LaPdGeP [No. 129]
functional: DFT-r2SCAN
mean atomic volume: 21 Å^3/atom

GaSnAsO$_{6}$ [No. 163]
functional: DFT-r2SCAN
shear modulus μ: 122 GPa
E: 310 GPa
Poisson's ratio ν: 0.27
density: 6.51 g cm⁻³
hydrostatic bulk modulus: 220 GPa
A$_{U}$: 0.16